First-principles data

| Crystal | Symmetry | Method | V/N [Å3/atom] |
|---|---|---|---|
| Ni₅InP (nickel indium phosphide) | P4/mmm | HSE12s+SOC | 12 |
| Hf₂ZrScNb₄ intermetallic | Cm | PET-OMAD-S (machine-learned potential) | 20 |